Simulation summary

PET-OMat-S (machine-learned potential) run on Hg4Se3Te (space group Pmm2) finished: mean atomic volume = 32.3 Å³ per atom
PET-OMat-S+D3(BJ) (machine-learned potential) run on Cd4S5Zn (space group I-4m2) finished: mean atomic volume = 23.9 Å³ per atom